First-principles data

crystal & method & volumetric mass density [g/cc] & energy relative to competing phases [meV per atom] & measured \\
\hline
α-tetraphosphorus pentasulfide & r²SCAN+D4 & 2.13 & 13 & density 2.17 g/cm³ (298 K) \\